Calculated properties

| Crystal | Symmetry | System | Method | Remark | Specific surface energy [J m⁻²] |
|---|---|---|---|---|---|
| orthorhombic F2Pb(010) surface | - | 7.7 Å slab | PET-OMAD-S (machine-learned potential) | - | 0.28 |
| Sr2PdO3 | Immm | (010) surface, 7.9 Å film | r2SCAN meta-GGA | - | 1.24 |
| AsPTa(100) surface | C2/m | 8.0 Å slab | DFT (PBE) | doubtful: it includes the strain energy of another functional's geometry | 1.28 |
| ZnSiN2 | R-3m | (11-20) surface, 7.1 Å film | revPBE+D3(BJ) | doubtful: it includes the strain energy of another functional's geometry | 3.30 |